DFT results

When Zn3S2Se (space group Cm) is calculated with r2SCAN, the a-axis lattice constant is 14.37 Å, the unit-cell edge length b is 3.871 Å, the c is 9.231 Å and the conventional-cell β is 105.7 deg.
We ran r2SCAN on Si_P (site 2 of 5) in ordered Ga0.5Al0.5P0.625As0.375 (space group Cm) (1-in-10 replacement) and found that its a-axis lattice constant is 25.88 Å, its unit-cell edge length b is 3.912 Å, its c is 6.803 Å, its average nearest-neighbor distance at the 4-coordinate dopant site is 2.405 Å and its ΔV_atom/V_atom is 0.702 %.
We ran r2SCAN on Zn substituting for Li in LiBi (space group P4/mmm) (25% Zn) and found that its a-axis lattice constant is 3.379 Å and its average nearest-neighbor distance at the 12-coordinate dopant site is 3.236 Å.
When Ga_Cd (site 2 of 2) in CdZn2Se3 (space group P3m1) (1-in-6 replacement) is calculated with r2SCAN, the a-axis lattice constant is 4.084 Å, the c is 20.45 Å, the average nearest-neighbor distance at the 4-coordinate dopant site is 2.547 Å and the ΔV_atom/V_atom is -0.281 %.
When As_S (next to 3 Ti) in ordered Zr0.5Ti0.5SSe (space group P3m1) (1-in-8 replacement) is calculated with r2SCAN+D3(BJ), the a-axis lattice constant is 3.623 Å, the c is 11.72 Å, the average nearest-neighbor distance at the 3-coordinate dopant site is 2.539 Å and the ΔV_atom/V_atom is -0.620 %.
We ran LDA on ScGaAl2P4 (space group P1) and found that its a-axis lattice constant is 3.868 Å, its unit-cell edge length b is 6.363 Å, its c is 6.861 Å, its density ρ is 2.877 g cm⁻³, its mean nearest-neighbour distance is 2.361 Å and its mean Sc–neighbor distance (4 nearest neighbors) is 2.495 Å.
When Sr_K in KSb2 (space group C2/m) (x_Sr = 8.33%) is calculated with r2SCAN, the a-axis lattice constant is 13.34 Å, the unit-cell edge length b is 4.202 Å, the c is 8.485 Å, the average nearest-neighbor distance at the 11-coordinate dopant site is 3.830 Å and the ΔV_atom/V_atom is -1.198 %.
We ran PBE+D3(BJ) on Sb_Ta in TaMoS4 (space group P-6m2) (x_Sb = 14.3%) and found that its a-axis lattice constant is 3.246 Å, its c is 12.05 Å, its average nearest-neighbor distance at the 6-coordinate dopant site is 2.576 Å and its ΔV_atom/V_atom is 1.481 %.